With hybrid DFT (HSE06), we obtain for a Si–vacancy defect pair (SiLa–VO) in hexagonal La2O3 (#164) (charge +2, spin 1/2, on the O site with 6 La at a mean 2.73 Å, about Cs symmetry, nucleus: La with 7 O at 2.35 to 2.85 Å, 3.81 Å from the atom with the most spin, mean of 2 alike) (remark: the isotropic part lacks core polarization) a principal ¹³⁹La hyperfine value (smallest in size) of 14.4 MHz, a principal ¹³⁹La hyperfine value (middle in size) of 14.6 MHz and a principal ¹³⁹La hyperfine value (largest in size) of 15.2 MHz.